a-InGaZnO4 terminated by OH at an areal density of 6.9 nm⁻², band of the bend of OH bonded to In and Zn (mixed with the Ga-O stretch of O bonded to Ga and Si; the lower in wavenumber of 2 such; one mode per cell) at the reacting site after the step O-H* + O-SiH2(NHtBu)* → (O)2SiH2* + tBuNH2 (earlier: SiH2(NHtBu)2 binds at O-H and loses NHtBu as tBuNH2), 1.2 nm² cell / rev-vdW-DF2 (remark: not checked against measurements; one small patch, and a learned potential made the glass; the product may have lower forms; less sure, as it couples to atoms that were held) / IR band intensity per simulation cell (electric field along the surface normal): 16 km/mol
perovskite BaZrO3 with 1 Bi and 1 K for Ba per 8 formula units, lowest arrangement found, stress-free, space group Pm, pseudocubic axes a ≤ b ≤ c / r2SCAN+rVV10 (remark: this method missed its lab check; the cell is polar, so this may be a frozen ferroelectric's response) / soft-mode frequency ω_s in the a direction: 108 1/cm / soft-mode frequency (E ∥ b): 207 1/cm / soft phonon frequency for polarization along c: 207 1/cm / ratio of the soft-mode dielectric strength to the ionic permittivity along a: 0.13 / soft-mode fraction of the ionic dielectric constant along b: 0.33 / soft-mode dielectric strength normalised to the sum over all polar phonons (E ∥ c): 0.13
gaseous SbClBr, name: bromochloroantimony / binary-encounter-Bethe (BEB) theory on G0W0 levels//ωB97X-D3(BJ) (remark: not checked against measurements) / electron-impact ionisation rate coefficient for Maxwellian electrons at kT = 2 eV: 5.5e-16 m³/s / electron-impact ionisation rate coefficient for Maxwellian electrons at kT = 3 eV: 4e-15 m³/s / electron-impact ionisation rate coefficient for Maxwellian electrons at kT = 5 eV: 2.3e-14 m³/s / electron-impact ionisation rate coefficient for Maxwellian electrons at kT = 10 eV: 1.1e-13 m³/s
pristine NiAl(110), ordered monolayer of the thiol C10H5F17S (R-SH → RS* + ½ H2, R = 1H,1H,2H,2H-perfluorodecyl), 2.89 molecules per nm², 1 per cell / optB88-vdW on rev-vdW-DF2 geometries (remark: not checked against measurements; noisy by about 0.05 eV) / substrate workfunction (WF) before SAM deposition: 4.90 eV
reaction Al(CH3CH(CH2)CH3)(Me-amd)* → Al(CH3CH(CH2)CH3)* + Me-amd* on Al-terminated Ni2Al3(10-11), Me-amd: N,N'-dimethylacetamidinate / RPBE//rev-vdW-DF2 (remark: this method puts whole depositions too far uphill) / energy of reaction with all species adsorbed separately: -0.54 eV
Sc(N(CH3)2)3 adsorbed on Al/Sc-terminated Al3Sc(111) precovered with 5.4 C2H5 per nm², 2.03 nm² cell / r2SCAN+rVV10//rev-vdW-DF2 (remark: the same calculation in rev-vdW-DF2 missed its lab check on clean surfaces; it binds differently on the clean surface) / ΔE_ads relative to the clean surface (positive = weaker adsorption): 1.90 eV
amorphous Ga-Zn-O with Ga:Zn = 2:1, H atom (neighbours Ga at 1.62 Å (which has 3 O), Ga at 1.75 Å (4 O); nearest O at 2.53 and 2.58 Å) at an O vacancy with one H 3.6 Å away (charge 0; as H on metal; the missing O was bonded to 2 Ga and 1 Zn; the metals nearest to the vacant site are Ga at 1.6 Å, Ga at 1.8 Å, Zn at 2.1 Å, Ga at 3.2 Å and Ga at 3.3 Å) / LAK on r2SCAN geometries (remark: not checked against measurements; a learned potential made the glass; this form is never the stable one in HSE06) / ¹H Fermi contact hyperfine coupling: 1.1 MHz / smallest-magnitude principal value of the ¹H hyperfine tensor: 0.2 MHz / second-strongest principal hyperfine coupling to the hydrogen-1 nucleus: 0.6 MHz / ¹H hyperfine coupling tensor principal component (largest in magnitude): 2.6 MHz
clean β-Si3N4(0001) slab, C atom (bonded to H, 2 C and Hf) of intact adsorbed HfCp(NMe2)3, coverage 0.67 per nm² / r2SCAN ΔSCF on r2SCAN+rVV10 geometries (remark: not checked against measurements; the surface is metastable, as it has a lower form; partly dissociated, with a bond stretched by over 18%; at best metastable, as a reacted form is lower) / initial-state part of the C 1s shift (relative to C bonded to H, 2 C and Hf in gaseous HfCp(NMe2)3): 1.07 eV
bilayer of BiTeI (Te-Bi-I from the bottom) in AbC CbA stacking, sites lettered from the bottom, anions in capitals / HSE06-D3(BJ) on r2SCAN+rVV10 geometries (remark: not checked against measurements) / electrostatic potential of the top vacuum region relative to the bottom one: -858.4 mV
gaseous Se(iPr)Cl, name: chloro(isopropyl)selenium / binary-encounter-Bethe (BEB) theory on G0W0 levels//ωB97X-D3(BJ) (remark: this method missed its lab check) / total electron ionization (EI) cross-section maximum: 16.7 Å²
second transition state in the aqueous cleavage of the Si-N bond of Si(OSiH3)(NH2)2-NHSiH3 (a cluster model of silicon oxynitride) by two HF, 3 further explicit waters, etchant at 1 mol/L, its parts already together, associative path; at this point: 2 H transfers / ωB97M-V/SMD//B3LYP-D4 / WBI(Si–N_leaving): 0.79 / intrinsic atomic orbital (IAO) charge on the Si center: 1.82 e / net atomic charge of the leaving N from IAO population analysis: -1.18 e
diffusion of the O self-interstitial along the (111) twin boundary in monoclinic HfO2, charge -2 / GGA-PBEsol (remark: the same calculation in r2SCAN missed its lab check; no finite-size charge correction; the two grains differ in potential) / [1-10] migration barrier: 1.69 eV / migration barrier in the plane, perpendicular to [1-10]: 1.79 eV / excess migration barrier over bulk for the easiest direction: 1.47 eV
gaseous MgCl(OtBu), name: (tert-butoxo)chloromagnesium / binary-encounter-Bethe (BEB) theory on G0W0 levels//ωB97X-D3(BJ) (remark: not checked against measurements) / electron-impact ionisation rate coefficient for Maxwellian electrons at kT = 2 eV: 4.1e-16 m³/s / electron-impact ionisation rate coefficient for Maxwellian electrons at kT = 3 eV: 3.7e-15 m³/s / electron-impact ionisation rate coefficient for Maxwellian electrons at kT = 5 eV: 2.6e-14 m³/s / electron-impact ionisation rate coefficient for Maxwellian electrons at kT = 10 eV: 1.4e-13 m³/s
interstitial H in amorphous In-Hf-Zn-O with an In:Hf:Zn atomic ratio of 3:1:2, mean over 3 sites with 1 In + 2 Zn around the hydroxyl's O / HSE (remark: a learned potential made the glass; not checked against measurements) / E_a,min (single proton hop to another O, q = +1): 0.78 eV
GaN(10-10), with one NH2 on each top Ga and one H on each top N, band of the wag of NH2 bonded to Ga (2 modes per cell) at the reacting site before the step N-H* + SiMe3(NMe2) → N-SiMe3* + HNMe2, 1.0 nm² cell / r2SCAN+rVV10 (remark: not checked against measurements) / IR band intensity per simulation cell (electric field along the surface normal): 10 km/mol
InAlP2 (P-4m2) with Te on 6.25% of the P sites (1.4×10²¹ cm⁻³), ordered alloy, periodic array of neutral dopants, at the undoped r2SCAN lattice, no spin-orbit coupling / r²SCAN (remark: the same calculation in HSE06 missed its lab check; the sampled k-points may miss some valleys) / Fermi energy referenced to the VBM: 2.241 eV / electron conductivity effective mass: 0.436 m0 / Drude plasma frequency: 2.08 eV
SrF2(111) surface, reaction Sr(C2H5)2* → Sr vacancy + Sr(C2H5)2(g) at a top Sr atom (originally bonded to 7 F), 1.29 nm² cell / ωB97M-V//r2SCAN+rVV10 (remark: not checked against measurements) / desorption energy (E_des) of the etch product: 6.15 eV
bare Cu(100), ordered monolayer of the thiol C6H5F9S (R-SH → RS* + ½ H2, R = 1H,1H,2H,2H-perfluorohexyl), 2.63 molecules per nm², 1 per cell / rev-vdW-DF2 (remark: this kind of calculation missed its lab check; without the metal adatoms that real thiolates bind) / monolayer thickness d between the uppermost atoms of the uncoated substrate and of the molecules, neglecting H: 7.9 Å
dissociation of adsorbed Al(N(CH3)2)(CH3) into adsorbed Al(CH3) and adsorbed N(CH3)2 on Al-terminated D023-ZrAl3(110) / harmonic transition-state theory on rev-vdW-DF2 (remark: this method missed its lab check on barriers) / lg(k_fwd/s⁻¹) at 200 °C: 5.7 / lg(k_fwd/s⁻¹) at 300 °C: 7.0 / lg(k_fwd/s⁻¹) at 400 °C: 8.0 / log₁₀(k_−1/s⁻¹), reverse step, per site with θ = 1 for each reacting adsorbate, T = 300 °C: 6.2
wurtzite AlN [P63mc], Zr on Al's site next to Zr on Al's site, charge -1, spin 1/2, about Cs symmetry, nucleus: Zr with 5 N at 2.10 to 2.79 Å, part of the defect, 2.79 Å from the atom with the most spin / DD-PBE0 on HSE06 geometries (remark: hardly checked against measurements for such a metal; much of the isotropic part may be the PAW potential's error; the isotropic part is numerically unsure by about 3 MHz; the orbital term is left out, and may be large; the isotropic part lacks core polarization) / isotropic hyperfine parameter a for zirconium-91: -11.6 MHz
3C-SiC, W(Si) defect, charge +1, 1 unpaired electron, no free-carrier scattering, 1e20 defects/cm³ / r2SCAN + T-matrix and Boltzmann transport (remark: this method missed its lab check on dopants that give free carriers; the defect's scattering is probably a little low; leaves out scattering by the defect's spin or reorientation; the force constants are rough) / lattice thermal conductivity suppression (1 − κ_L/κ_L,0) at room temperature: 70 % / defect contribution to the thermal resistivity at room temperature: 4.7 m K/kW
aqueous complexation reaction [Ag(H2O)4]⁺ + Br⁻ = [AgBr(H2O)3]⁰ + H2O / PBE0-D3(BJ)/SMD//B3LYP-D4 with 12 explicit outer waters (remark: the same calculation in ωB97M-V/SMD missed its lab check; the method's mean absolute error on like measurements is 3.3 log units) / binding constant expressed as log10 K at 25 °C: 4.2
O vacancy with added N near the amorphous Al2O3/amorphous InGaZnO4 interface, 1.2 Å into the amorphous Al2O3 from interface 1 / HISS (remark: one site in one model; includes a wider rearrangement of the stack; a lower state of another sort isn't counted; a lower structure may be missing; the passivant doesn't stay bonded at the defect; an unsure charge correction; not checked against measurements) / binding energy of N relative to a free N atom (positive if bound), Fermi level at the VBM of amorphous InGaZnO4: 6.46 eV
α-cristobalite SiO2(101) with 4.9 single silanols per nm², reaction O-H* + Ta(NtBu)(NMe2)3 → O-Ta(NtBu)(NMe2)2* + HNMe2 (first ligand exchange), 1.63 nm² cell / HSE06-D3(BJ)//r2SCAN+rVV10 / slab LUMO energy relative to vacuum after the reaction step (any gaseous product removed): -0.85 eV